First-principles data

[r²SCAN] Cu3ZnGe [R-3m]: electrons per atom (filled shells, Ge 4p) = 3.2, band centre from the Fermi level (filled shells, Ge 4p) = -3.77 eV
[r²SCAN] Ho3(SeO3)4F [P63mc]: electrons per atom (filled shells, Ho 5d) = 1.1, band centre from the valence band top (filled shells, Ho 5d) = -3.47 eV, electrons per atom (filled shells, Se 4p) = 2.1, band centre from the valence band top (filled shells, Se 4p) = -4.67 eV, electrons per atom (filled shells, O 2p) = 4.9, band centre from the valence band top (filled shells, O 2p) = -2.48 eV
[r2SCAN+rVV10] Ba3SeS2 [P-3m1]: electrons per atom (filled shells, Ba 5p) = 6.0, band centre from the valence band top (filled shells, Ba 5p) = -11.72 eV, electrons per atom (filled shells, Se 4p) = 5.5, band centre from the valence band top (filled shells, Se 4p) = -0.66 eV, electrons per atom (filled shells, S 3p) = 5.5, band centre from the valence band top (filled shells, S 3p) = -0.92 eV
[r²SCAN] IrSbSe [Pca21]: electrons per atom (filled shells, Ir 5d) = 8.0, band centre from the valence band top (filled shells, Ir 5d) = -2.33 eV, electrons per atom (filled shells, Sb 5s) = 1.6, band centre from the valence band top (filled shells, Sb 5s) = -9.17 eV, electrons per atom (filled shells, Sb 5p) = 3.1, band centre from the valence band top (filled shells, Sb 5p) = -3.33 eV
[r²SCAN] HfZrZn2 [Fm-3m]: electrons per atom (filled shells, Hf 5d) = 3.5, band centre from the Fermi level (filled shells, Hf 5d) = -1.86 eV, electrons per atom (filled shells, Zr 4d) = 3.6, band centre from the Fermi level (filled shells, Zr 4d) = -1.84 eV, electrons per atom (filled shells, Zn 3d) = 9.9, band centre from the Fermi level (filled shells, Zn 3d) = -7.37 eV
[r²SCAN] MoCrPt14 [P4/mmm]: electrons per atom (filled shells, Mo 4d) = 5.0, band centre from the Fermi level (filled shells, Mo 4d) = -3.61 eV, electrons per atom (filled shells, Cr 3d) = 4.9, band centre from the Fermi level (filled shells, Cr 3d) = -2.12 eV, electrons per atom (filled shells, Pt 5d) = 8.9, band centre from the Fermi level (filled shells, Pt 5d) = -3.55 eV
[r2SCAN+rVV10] Sr5Sn2Sb6 [Pbam]: electrons per atom (filled shells, Sn 5s) = 1.4, band centre from the valence band top (filled shells, Sn 5s) = -8.06 eV, electrons per atom (filled shells, Sn 5p) = 2.6, electrons per atom (filled shells, Sb 5s) = 1.7, band centre from the valence band top (filled shells, Sb 5s) = -8.85 eV, electrons per atom (filled shells, Sb 5p) = 4.3
[r2SCAN+U] Nb3VO8 [Cm]: electrons per atom (filled shells, Nb 4d) = 2.7, band centre from the Fermi level (filled shells, Nb 4d) = -6.35 eV, electrons per atom (filled shells, V 3d) = 3.3, band centre from the Fermi level (filled shells, V 3d) = -1.95 eV, electrons per atom (filled shells, O 2p) = 4.9, band centre from the Fermi level (filled shells, O 2p) = -5.83 eV